Relaxed structures from a DFT study of W substituting for Ni at the Σ5 (210)[001] symmetric tilt grain boundary in fluorite NiSi2

They can include metastable forms and reference structures, such as a clean host or a free molecule. Learned potentials proposed many of the starting structures, and made any amorphous part.

A periodic cell (Ni83Si168W), relaxed in r2SCAN with the first 42 atoms held:
252
Lattice="10.7722 0 0 5.3861 12.0437 0 0 0 25.7388" pbc="T T T"
Si 12.147 4.046 0.102
Si 4.014 4.057 0.12
Ni 2.696 5.966 0.09
Si 9.455 10.068 0.102
Si 12.093 10.079 0.12
Ni 10.775 11.988 0.09
Si 9.263 4.115 0.163
Si 6.57 10.136 0.163
Si 6.797 3.93 0.279
Si 14.876 9.952 0.279
Ni 10.621 0.058 0.409
Ni 7.928 6.08 0.409
Si 1.195 1.73 1.262
Si 4.316 1.717 1.298
Si 9.155 1.817 1.287
Si 12.395 7.739 1.298
Si 6.462 7.84 1.287
Si 9.274 7.751 1.262
Ni 6.696 1.787 1.36
Ni 4.003 7.809 1.36
Ni 10.716 3.628 1.915
Ni 8.023 9.65 1.915
Ni 5.268 3.761 1.99
Ni 13.347 9.783 1.99
Si 3.988 5.501 23.761
Si 6.817 5.533 23.784
Si 9.336 5.643 23.813
Si 12.13 5.596 23.805
Si 12.068 11.523 23.761
Si 9.437 11.618 23.805
Si 14.896 11.555 23.784
Si 6.643 11.665 23.813
Ni 5.478 3.757 24.126
Ni 10.667 3.772 24.136
Ni 7.974 9.794 24.136
Ni 13.557 9.779 24.126
Si 9.615 1.795 24.716
Si 6.922 7.817 24.716
Si 6.573 1.77 24.83
Si 3.88 7.792 24.83
Si 2.765 2.062 25.245
Si 10.844 8.084 25.245
Si 12.139 5.444 2.3
Si 3.983 5.639 2.285
Si 9.445 11.465 2.303
Si 12.06 11.661 2.284
Si 6.719 5.472 2.42
Si 9.37 5.469 2.356
Si 6.677 11.492 2.357
Si 14.797 11.495 2.417
Ni 2.699 1.206 3.012
Ni 10.778 7.227 3.013
Ni 8.148 1.214 3.214
Ni 5.455 7.236 3.219
Si 6.712 2.988 3.593
Si 12.111 3.005 3.641
Si 9.42 9.029 3.639
Si 14.792 9.012 3.592
Si 4.008 3.025 3.689
Si 9.447 3.013 3.727
Si 6.754 9.038 3.727
Si 12.084 9.048 3.685
Ni 2.654 4.864 4.14
Ni 10.735 10.887 4.139
Ni 8.097 4.832 4.19
Ni 5.403 10.859 4.192
Si 1.38 0.58 4.83
Si 4.021 0.602 4.828
Si 9.453 6.602 4.828
Si 12.098 6.623 4.827
Si 6.726 0.577 4.868
Si 9.454 0.571 4.894
Si 4.032 6.597 4.87
Si 6.771 6.594 4.896
Ni 5.377 2.374 5.479
Ni 10.825 2.372 5.485
Ni 8.139 8.402 5.48
Ni 13.45 8.399 5.48
Si 4.032 4.213 5.974
Si 6.74 4.178 5.992
Si 9.441 4.189 6
Si 12.135 4.215 5.987
Si 6.753 10.213 5.999
Si 9.451 10.237 5.991
Si 12.101 10.235 5.979
Si 14.814 10.205 5.984
Ni 10.773 5.978 6.631
Ni 8.095 12 6.634
Ni 5.396 5.957 6.665
Ni 13.459 11.983 6.667
Si 1.375 1.746 7.247
Si 9.439 1.732 7.236
Si 6.753 7.753 7.231
Si 6.724 1.745 7.279
Si 4.055 1.752 7.276
Si 4.046 7.759 7.257
Si 9.448 7.774 7.251
Si 12.12 7.773 7.267
Ni 2.706 3.583 7.734
Ni 5.407 9.583 7.744
Ni 8.098 3.562 7.757
Ni 10.778 9.612 7.764
Si 9.438 5.351 8.436
Si 12.127 5.355 8.408
Si 6.756 11.367 8.422
Si 9.418 11.379 8.439
Si 4.063 5.329 8.467
Si 6.733 5.318 8.482
Si 12.141 11.37 8.486
Si 14.816 11.35 8.451
Ni 10.792 1.103 9.011
Ni 8.091 7.117 9.008
Ni 13.471 7.11 9.038
Ni 5.38 1.104 9.079
Si 9.454 2.917 9.53
Si 1.357 2.958 9.53
Si 6.745 8.913 9.548
Si 6.758 2.919 9.644
Si 4.013 2.95 9.61
Si 4.03 8.963 9.576
Si 9.418 8.964 9.573
Si 12.16 8.998 9.578
Ni 5.38 4.689 10.233
Ni 10.804 4.735 10.208
Ni 13.502 10.752 10.244
Ni 8.068 10.744 10.251
Si 6.705 0.406 10.931
Si 9.541 0.355 10.931
Si 1.268 0.474 10.889
Si 4.081 0.493 10.894
Si 4.018 6.432 10.915
Si 6.771 6.444 10.916
Si 12.165 6.54 10.873
Si 9.413 6.566 10.875
Ni 8.189 2.185 11.243
Ni 5.377 8.299 11.22
Ni 10.784 8.353 11.226
Ni 2.598 2.246 11.251
Si 9.256 4.176 11.794
Si 6.464 10.229 11.82
Si 12.244 4.237 11.963
Si 9.604 10.257 11.953
Si 5.298 3.922 12.348
Si 13.355 9.983 12.355
Ni 13.455 6.068 12.944
Ni 5.391 0.045 12.967
Si 4.054 1.934 12.988
Si 9.592 1.928 13.024
Si 6.712 1.974 12.965
Si 3.989 8.001 12.984
Si 6.663 7.989 13.035
Si 12.153 7.975 13.011
Si 1.307 2.069 13.148
W 8.189 6.068 13.086
Si 9.558 8.12 13.168
Ni 5.572 11.96 13.299
Si 7.021 10.195 14.141
Si 14.914 10.339 14.142
Si 9.696 4.221 14.171
Ni 12.155 4.223 14.225
Si 3.776 4.301 14.156
Si 6.844 4.25 14.166
Ni 9.452 10.222 14.213
Si 11.864 10.34 14.197
Ni 8.147 2.364 14.789
Ni 5.348 8.466 14.839
Ni 2.818 2.25 14.862
Ni 10.976 8.317 14.919
Si 4.1 0.362 15.156
Si 6.707 0.587 15.179
Si 9.499 0.553 15.236
Si 12.184 6.389 15.182
Si 4.018 6.593 15.195
Si 6.759 6.612 15.238
Si 1.366 0.539 15.304
Si 9.454 6.602 15.304
Ni 5.36 4.809 15.897
Ni 13.453 10.879 15.911
Ni 10.729 4.799 16.108
Ni 8.009 10.813 16.087
Si 1.383 3.024 16.479
Si 6.742 3.017 16.509
Si 9.452 9.039 16.467
Si 4.057 3.001 16.573
Si 9.408 3.012 16.596
Si 6.699 9.019 16.607
Si 12.189 9.045 16.617
Si 14.784 9.066 16.562
Ni 5.411 1.167 17.008
Ni 13.507 7.168 17.044
Ni 10.764 1.192 17.075
Ni 8.059 7.22 17.104
Si 4.056 5.409 17.718
Si 6.704 5.446 17.69
Si 9.432 11.463 17.745
Si 12.126 11.459 17.715
Si 14.786 11.476 17.716
Si 12.131 5.44 17.767
Si 9.391 5.452 17.762
Si 6.704 11.464 17.772
Ni 2.706 3.637 18.376
Ni 8.019 3.643 18.359
Ni 5.328 9.674 18.386
Ni 10.784 9.671 18.37
Si 1.342 1.838 18.873
Si 4.057 1.805 18.86
Si 6.703 1.803 18.868
Si 9.404 1.828 18.877
Si 4.025 7.821 18.883
Si 12.127 7.826 18.872
Si 6.711 7.853 18.894
Si 9.418 7.869 18.882
Ni 8.059 0.036 19.514
Ni 2.698 0.058 19.541
Ni 5.378 6.052 19.513
Ni 10.767 6.082 19.549
Si 6.709 4.265 20.137
Si 9.408 4.29 20.115
Si 6.722 10.312 20.125
Si 14.779 10.294 20.148
Si 4.028 4.256 20.167
Si 12.114 4.272 20.151
Si 9.425 10.293 20.154
Si 12.105 10.28 20.171
Ni 5.376 2.42 20.645
Ni 10.744 2.454 20.629
Ni 13.453 8.443 20.646
Ni 8.055 8.481 20.644
Si 6.727 0.646 21.315
Si 1.348 0.703 21.334
Si 9.401 0.665 21.303
Si 4.034 6.664 21.311
Si 6.715 6.684 21.301
Si 9.424 6.724 21.338
Si 4.007 0.677 21.37
Si 12.087 6.698 21.373
Ni 8.074 4.924 21.904
Ni 5.379 10.952 21.904
Ni 2.678 4.904 21.95
Ni 10.758 10.927 21.953
Si 6.744 3.058 22.427
Si 9.397 3.098 22.412
Si 6.7 9.123 22.416
Si 14.826 9.081 22.43
Si 4.042 3.05 22.51
Si 12.078 3.087 22.509
Si 9.388 9.111 22.515
Si 12.119 9.074 22.515
Ni 2.654 1.31 23.135
Ni 8.07 1.269 23.113
Ni 5.377 7.29 23.11
Ni 10.734 7.332 23.137

A periodic cell (Ni83Si168W), relaxed in r2SCAN with the first 42 atoms held:
252
Lattice="10.7722 0 0 5.3861 12.0437 0 0 0 25.7388" pbc="T T T"
Si 12.147 4.046 0.102
Si 4.014 4.057 0.12
Ni 2.696 5.966 0.09
Si 9.455 10.068 0.102
Si 12.093 10.079 0.12
Ni 10.775 11.988 0.09
Si 9.263 4.115 0.163
Si 6.57 10.136 0.163
Si 6.797 3.93 0.279
Si 14.876 9.952 0.279
Ni 10.621 0.058 0.409
Ni 7.928 6.08 0.409
Si 1.195 1.73 1.262
Si 4.316 1.717 1.298
Si 9.155 1.817 1.287
Si 12.395 7.739 1.298
Si 6.462 7.84 1.287
Si 9.274 7.751 1.262
Ni 6.696 1.787 1.36
Ni 4.003 7.809 1.36
Ni 10.716 3.628 1.915
Ni 8.023 9.65 1.915
Ni 5.268 3.761 1.99
Ni 13.347 9.783 1.99
Si 3.988 5.501 23.761
Si 6.817 5.533 23.784
Si 9.336 5.643 23.813
Si 12.13 5.596 23.805
Si 12.068 11.523 23.761
Si 9.437 11.618 23.805
Si 14.896 11.555 23.784
Si 6.643 11.665 23.813
Ni 5.478 3.757 24.126
Ni 10.667 3.772 24.136
Ni 7.974 9.794 24.136
Ni 13.557 9.779 24.126
Si 9.615 1.795 24.716
Si 6.922 7.817 24.716
Si 6.573 1.77 24.83
Si 3.88 7.792 24.83
Si 2.765 2.062 25.245
Si 10.844 8.084 25.245
Si 12.138 5.444 2.301
Si 3.983 5.641 2.286
Si 9.445 11.468 2.301
Si 12.063 11.663 2.288
Si 6.72 5.473 2.418
Si 9.371 5.473 2.355
Si 6.68 11.496 2.354
Si 14.798 11.496 2.421
Ni 2.7 1.211 3.009
Ni 10.777 7.231 3.014
Ni 8.149 1.22 3.22
Ni 5.458 7.241 3.213
Si 6.713 2.995 3.595
Si 12.114 3.011 3.643
Si 9.421 9.036 3.64
Si 14.798 9.02 3.588
Si 4.006 3.031 3.688
Si 9.452 3.018 3.733
Si 6.756 9.042 3.727
Si 12.082 9.056 3.683
Ni 2.655 4.869 4.135
Ni 10.734 10.896 4.141
Ni 8.102 4.842 4.196
Ni 5.41 10.865 4.193
Si 1.385 0.59 4.829
Si 4.021 0.613 4.826
Si 9.461 6.612 4.832
Si 12.109 6.633 4.826
Si 6.726 0.588 4.875
Si 9.466 0.582 4.897
Si 4.027 6.61 4.86
Si 6.773 6.607 4.887
Ni 5.369 2.388 5.481
Ni 10.839 2.379 5.494
Ni 8.141 8.411 5.492
Ni 13.455 8.418 5.461
Si 4.02 4.224 5.981
Si 6.736 4.19 5.987
Si 9.462 4.204 5.998
Si 12.149 4.225 5.993
Si 6.762 10.233 5.999
Si 12.11 10.248 5.978
Si 14.819 10.213 5.986
Si 9.451 10.255 5.992
Ni 5.379 5.978 6.645
Ni 10.804 5.994 6.633
Ni 8.098 12.025 6.637
Ni 13.472 11.995 6.665
Si 9.451 1.738 7.246
Si 6.741 7.763 7.227
Si 9.477 7.788 7.243
Si 1.376 1.766 7.271
Si 4.06 1.782 7.291
Si 6.737 1.758 7.267
Si 4.04 7.79 7.25
Si 12.138 7.806 7.265
Ni 8.112 3.565 7.732
Ni 5.41 9.602 7.747
Ni 2.699 3.614 7.774
Ni 10.792 9.637 7.758
Si 6.755 5.334 8.407
Si 9.452 5.355 8.406
Si 6.755 11.4 8.421
Si 9.448 11.421 8.428
Si 4.063 5.37 8.476
Si 12.124 5.391 8.459
Si 12.158 11.377 8.488
Si 14.812 11.355 8.461
Ni 10.782 1.112 9.044
Ni 8.108 7.127 8.987
Ni 13.475 7.169 9.034
Ni 5.419 1.131 9.067
Si 9.43 2.921 9.544
Si 6.809 8.978 9.491
Si 9.416 9.007 9.525
Si 6.789 2.943 9.629
Si 1.345 2.976 9.571
Si 4.055 2.976 9.633
Si 4.082 8.97 9.649
Si 12.119 8.991 9.643
Ni 5.454 4.729 10.173
Ni 10.74 4.741 10.229
Ni 8.107 10.811 10.215
Ni 13.497 10.75 10.253
Si 6.725 0.441 10.933
Si 9.497 0.395 10.941
Si 1.244 0.478 10.931
Si 4.121 0.521 10.891
Si 6.833 6.413 10.882
Si 4.091 6.53 10.852
Si 9.35 6.516 10.885
Si 12.171 6.542 10.889
Ni 5.582 8.315 11.219
Ni 10.649 8.307 11.238
Ni 2.62 2.216 11.251
Ni 8.164 2.261 11.293
Si 6.609 10.253 11.844
Si 12.234 4.191 11.935
Si 9.204 4.252 11.871
Si 9.547 10.275 11.96
Si 4.892 4.329 12.309
Si 13.364 10.014 12.367
Si 4.136 8.087 12.932
Ni 5.369 0.056 12.951
Si 6.666 1.995 12.983
Si 4.126 2.051 12.992
W 2.837 5.977 13.003
Si 6.877 7.929 13.044
Si 12.115 8 12.977
Si 9.581 1.91 13.051
Si 1.293 2.033 13.143
Si 9.384 8.088 13.145
Ni 8.189 5.975 13.332
Ni 5.53 11.975 13.265
Si 6.708 4.304 14.005
Si 14.948 10.31 14.133
Si 9.64 4.201 14.199
Si 7.014 10.223 14.173
Ni 9.448 10.248 14.224
Si 11.834 10.315 14.177
Ni 12.07 4.127 14.268
Si 3.752 4.162 14.403
Ni 8.109 2.403 14.789
Ni 5.494 8.471 14.819
Ni 2.794 2.175 14.881
Ni 10.858 8.288 14.875
Si 4.108 0.347 15.163
Si 9.462 0.547 15.236
Si 6.712 0.572 15.169
Si 12.177 6.413 15.161
Si 4.069 6.629 15.191
Si 6.758 6.551 15.246
Si 1.339 0.495 15.303
Si 9.431 6.563 15.309
Ni 5.387 4.77 15.932
Ni 13.453 10.821 15.885
Ni 10.683 4.808 16.118
Ni 8.027 10.81 16.114
Si 6.751 3.001 16.541
Si 12.112 3.01 16.468
Si 4.044 9.016 16.511
Si 9.43 9.025 16.491
Si 4.059 2.947 16.607
Si 9.377 3.001 16.614
Si 6.729 9.021 16.636
Si 12.156 8.984 16.556
Ni 5.429 1.141 17.025
Ni 10.735 1.169 17.066
Ni 8.043 7.176 17.091
Ni 13.508 7.171 17.056
Si 4.044 5.403 17.707
Si 6.707 5.401 17.728
Si 12.132 5.434 17.741
Si 12.135 11.418 17.706
Si 14.767 11.44 17.71
Si 9.382 5.431 17.797
Si 6.694 11.454 17.777
Si 9.444 11.451 17.756
Ni 2.694 3.619 18.363
Ni 8.031 3.617 18.407
Ni 10.785 9.64 18.361
Ni 5.32 9.653 18.378
Si 1.326 1.821 18.867
Si 4.054 1.785 18.876
Si 6.703 1.785 18.879
Si 9.403 1.8 18.889
Si 4.014 7.812 18.89
Si 6.696 7.829 18.889
Si 9.42 7.84 18.873
Si 12.139 7.816 18.872
Ni 2.69 0.045 19.544
Ni 8.053 0.014 19.517
Ni 5.363 6.036 19.517
Ni 10.78 6.068 19.551
Si 6.701 4.254 20.149
Si 9.419 4.279 20.133
Si 6.716 10.3 20.122
Si 9.424 10.281 20.149
Si 14.779 10.278 20.145
Si 4.015 4.241 20.167
Si 12.117 4.257 20.152
Si 12.099 10.259 20.165
Ni 10.748 2.438 20.637
Ni 8.052 8.466 20.628
Ni 5.368 2.411 20.652
Ni 13.453 8.436 20.66
Si 6.725 0.637 21.313
Si 1.35 0.692 21.341
Si 9.398 0.653 21.301
Si 4.03 6.657 21.313
Si 6.71 6.675 21.302
Si 9.427 6.716 21.339
Si 4.001 0.667 21.374
Si 12.087 6.692 21.373
Ni 8.073 4.92 21.908
Ni 5.38 10.943 21.903
Ni 10.753 10.92 21.95
Ni 2.675 4.896 21.956
Si 6.742 3.051 22.43
Si 9.396 3.091 22.414
Si 6.703 9.116 22.413
Si 14.824 9.076 22.432
Si 4.04 3.047 22.515
Si 12.078 3.081 22.512
Si 9.385 9.105 22.511
Si 12.119 9.07 22.515
Ni 2.654 1.308 23.139
Ni 8.069 1.265 23.113
Ni 5.378 7.288 23.11
Ni 10.732 7.331 23.137

A periodic cell (Ni83Si168W), relaxed in r2SCAN with the first 42 atoms held:
252
Lattice="10.7722 0 0 5.3861 12.0437 0 0 0 25.7388" pbc="T T T"
Si 12.147 4.046 0.102
Si 4.014 4.057 0.12
Ni 2.696 5.966 0.09
Si 9.455 10.068 0.102
Si 12.093 10.079 0.12
Ni 10.775 11.988 0.09
Si 9.263 4.115 0.163
Si 6.57 10.136 0.163
Si 6.797 3.93 0.279
Si 14.876 9.952 0.279
Ni 10.621 0.058 0.409
Ni 7.928 6.08 0.409
Si 1.195 1.73 1.262
Si 4.316 1.717 1.298
Si 9.155 1.817 1.287
Si 12.395 7.739 1.298
Si 6.462 7.84 1.287
Si 9.274 7.751 1.262
Ni 6.696 1.787 1.36
Ni 4.003 7.809 1.36
Ni 10.716 3.628 1.915
Ni 8.023 9.65 1.915
Ni 5.268 3.761 1.99
Ni 13.347 9.783 1.99
Si 3.988 5.501 23.761
Si 6.817 5.533 23.784
Si 9.336 5.643 23.813
Si 12.13 5.596 23.805
Si 12.068 11.523 23.761
Si 9.437 11.618 23.805
Si 14.896 11.555 23.784
Si 6.643 11.665 23.813
Ni 5.478 3.757 24.126
Ni 10.667 3.772 24.136
Ni 7.974 9.794 24.136
Ni 13.557 9.779 24.126
Si 9.615 1.795 24.716
Si 6.922 7.817 24.716
Si 6.573 1.77 24.83
Si 3.88 7.792 24.83
Si 2.765 2.062 25.245
Si 10.844 8.084 25.245
Si 12.134 5.445 2.304
Si 3.98 5.64 2.286
Si 9.443 11.467 2.3
Si 12.059 11.66 2.287
Si 6.717 5.474 2.419
Si 9.368 5.471 2.355
Si 6.672 11.487 2.368
Si 14.801 11.488 2.43
Ni 2.692 1.204 3.011
Ni 10.774 7.23 3.01
Ni 8.151 1.212 3.214
Ni 5.454 7.238 3.218
Si 6.712 2.986 3.59
Si 12.108 3.005 3.643
Si 9.411 9.025 3.648
Si 14.787 9.009 3.597
Si 3.999 3.025 3.682
Si 9.446 3.014 3.728
Si 6.754 9.034 3.738
Si 12.082 9.048 3.687
Ni 2.65 4.867 4.14
Ni 10.726 10.883 4.137
Ni 8.096 4.837 4.192
Ni 5.402 10.846 4.222
Si 1.374 0.58 4.834
Si 4.009 0.595 4.828
Si 9.455 6.605 4.83
Si 12.092 6.626 4.827
Si 6.721 0.57 4.861
Si 9.455 0.57 4.896
Si 4.026 6.603 4.871
Si 6.763 6.596 4.899
Ni 5.364 2.367 5.47
Ni 10.825 2.379 5.494
Ni 8.13 8.392 5.503
Ni 13.444 8.401 5.48
Si 4.024 4.209 5.969
Si 6.722 4.175 5.971
Si 9.44 4.195 6.001
Si 12.139 4.22 5.991
Si 6.744 10.197 6.037
Si 9.442 10.237 5.991
Si 12.089 10.23 5.98
Si 14.815 10.186 6.022
Ni 10.78 5.99 6.64
Ni 8.084 11.997 6.638
Ni 5.379 5.958 6.662
Ni 13.454 11.974 6.655
Si 9.427 1.72 7.226
Si 1.371 1.746 7.254
Si 6.713 1.73 7.261
Si 4.047 1.752 7.273
Si 6.742 7.744 7.259
Si 4.031 7.765 7.273
Si 9.437 7.771 7.277
Si 12.129 7.788 7.284
Ni 2.715 3.591 7.746
Ni 8.07 3.551 7.73
Ni 5.404 9.554 7.818
Ni 10.766 9.615 7.767
Si 6.718 5.308 8.444
Si 9.416 5.34 8.4
Si 12.135 5.364 8.412
Si 14.802 11.329 8.448
Si 6.743 11.361 8.433
Si 9.405 11.384 8.445
Si 4.064 5.342 8.481
Si 12.133 11.366 8.476
Ni 10.769 1.083 9.011
Ni 8.072 7.103 9.048
Ni 5.376 1.106 9.066
Ni 13.482 7.136 9.069
Si 1.35 2.934 9.521
Si 9.418 2.887 9.499
Si 6.734 2.934 9.616
Si 4.04 2.972 9.619
Si 6.729 8.909 9.637
Si 9.389 8.988 9.561
Si 12.114 8.987 9.617
Si 4.078 8.935 9.726
Ni 10.764 4.694 10.153
Ni 13.484 10.737 10.223
Ni 8.049 10.762 10.249
Ni 5.411 4.732 10.257
Si 12.093 6.513 10.818
Si 6.706 0.415 10.918
Si 9.5 0.387 10.915
Si 1.251 0.499 10.888
Si 4.086 0.497 10.897
Si 3.989 6.441 10.931
Si 6.801 6.413 10.892
Si 9.391 6.468 10.893
Ni 2.618 2.246 11.228
Ni 8.137 2.219 11.222
Ni 10.682 8.301 11.237
Ni 5.49 8.307 11.462
Si 9.318 4.112 11.79
Si 12.189 4.184 11.91
Si 6.497 10.312 11.933
Si 9.503 10.275 11.992
Si 13.189 10.039 12.311
Si 5.306 3.987 12.386
Ni 13.277 5.997 12.799
Si 3.712 7.939 12.886
Ni 5.404 0.085 12.959
Si 4.065 1.986 12.98
Si 6.719 1.993 12.972
Si 9.485 1.963 13.019
Si 7.14 7.604 12.961
Si 12.068 7.973 12.991
Ni 0.116 0.185 13.104
Ni 8.453 5.744 13.138
Si 9.412 8.111 13.14
Si 1.385 2.107 13.154
Si 14.81 10.518 13.995
Si 6.916 4.317 14.125
Si 9.761 4.139 14.164
Ni 12.137 4.208 14.214
Si 3.731 4.383 14.16
Ni 9.503 10.303 14.245
Si 11.817 10.325 14.223
Si 7.157 10.402 14.151
W 5.465 8.53 14.429
Ni 8.122 2.404 14.811
Ni 2.848 2.292 14.877
Ni 10.869 8.265 14.879
Si 4.15 0.437 15.18
Si 6.691 0.618 15.199
Si 9.462 0.571 15.232
Si 12.204 6.381 15.154
Si 4.065 6.625 15.21
Si 6.793 6.577 15.249
Si 1.371 0.572 15.276
Si 9.429 6.533 15.284
Ni 5.403 4.798 15.894
Ni 13.39 10.884 15.892
Ni 10.72 4.798 16.104
Ni 8.099 10.905 16.129
Si 14.819 9.066 16.448
Si 1.385 3.035 16.48
Si 6.752 3.028 16.54
Si 6.732 9.069 16.541
Si 9.442 9.061 16.484
Si 4.09 3.009 16.585
Si 9.406 3.014 16.618
Si 12.16 9.014 16.566
Ni 13.488 7.171 17.029
Ni 5.44 1.189 17.066
Ni 10.76 1.179 17.05
Ni 8.086 7.202 17.082
Si 4.067 5.427 17.691
Si 6.71 5.448 17.711
Si 14.772 11.447 17.681
Si 12.13 11.451 17.723
Si 12.126 5.444 17.765
Si 9.418 5.45 17.786
Si 6.715 11.467 17.768
Si 9.473 11.489 17.788
Ni 5.337 9.671 18.348
Ni 2.708 3.648 18.368
Ni 8.043 3.656 18.386
Ni 10.795 9.66 18.369
Si 4.024 7.835 18.842
Si 6.708 7.854 18.848
Si 1.344 1.833 18.861
Si 4.056 1.817 18.874
Si 6.73 1.814 18.891
Si 9.414 1.817 18.873
Si 12.14 7.824 18.863
Si 9.43 7.859 18.873
Ni 8.076 0.029 19.512
Ni 5.367 6.055 19.506
Ni 2.697 0.061 19.556
Ni 10.783 6.082 19.565
Si 6.709 4.273 20.141
Si 9.422 4.295 20.131
Si 6.715 10.309 20.11
Si 14.8 10.285 20.129
Si 4.026 4.258 20.167
Si 12.125 4.273 20.154
Si 9.427 10.29 20.152
Si 12.114 10.276 20.164
Ni 10.754 2.45 20.624
Ni 13.467 8.445 20.639
Ni 8.049 8.475 20.621
Ni 5.381 2.425 20.65
Si 6.733 0.643 21.309
Si 1.351 0.699 21.341
Si 9.409 0.659 21.3
Si 4.039 6.667 21.305
Si 6.708 6.686 21.293
Si 9.425 6.726 21.337
Si 4.012 0.679 21.375
Si 12.098 6.703 21.373
Ni 8.071 4.928 21.907
Ni 5.384 10.947 21.904
Ni 10.76 10.925 21.949
Ni 2.681 4.903 21.955
Si 6.747 3.059 22.431
Si 9.398 3.098 22.409
Si 6.705 9.119 22.408
Si 14.828 9.081 22.426
Si 4.044 3.052 22.513
Si 12.082 3.086 22.509
Si 9.385 9.11 22.506
Si 12.127 9.074 22.507
Ni 2.656 1.311 23.139
Ni 8.072 1.269 23.111
Ni 5.378 7.289 23.111
Ni 10.735 7.334 23.135
